Calculated properties

DFT (r2SCAN) gives Lu2CrTh3O12 (Cm) a net magnetization of 0.0 Bohr magnetons per atom.
r2SCAN+rVV10 gives half-Heusler LiMgP (F-43m) a net magnetization of 0.0 Bohr magnetons per atom.
rev-vdW-DF2 predicts that BaCaSbI (R3m) has a net magnetization of 0.0 Bohr magnetons per atom.
DFT (r2SCAN) predicts that IrGaGe (P4mm) has a net magnetization of 0.0 Bohr magnetons per atom.